First-principles data

With DFT-HSE06, we obtain for a defect pair of a substitutional Au impurity and an interstitial H atom in diamond cubic silicon (charge 0, spin 1, about Cs symmetry, nucleus: Si with 1 H at 1.69 Å, 3 Si at 2.33 to 2.35 Å and 1 Au at 2.55 Å, 2.55 Å from the atom with the most spin) (remark: the ground state is unsure; the isotropic part lacks core polarization) a principal ²⁹Si hyperfine value (smallest in size) of 2.98 MHz, a principal ²⁹Si hyperfine value (middle in size) of 3.60 MHz and a principal ²⁹Si hyperfine value (largest in size) of -15.2 MHz.
Calculations on Cu on Si's site in 4H-SiC in P63mc (4H polytype, charge 0, spin 3/2, on the hexagonal site of Si, about C3v symmetry, nucleus: Si with 4 C at 1.86 to 1.90 Å, 3.1 Å from the atom with the most spin, mean of 3 alike) with DFT-HSE06 (remark: the isotropic part lacks core polarization) yield a principal ²⁹Si hyperfine value (smallest in size) of 3.40 MHz, a principal ²⁹Si hyperfine value (middle in size) of 5.07 MHz and a principal ²⁹Si hyperfine value (largest in size) of 5.15 MHz.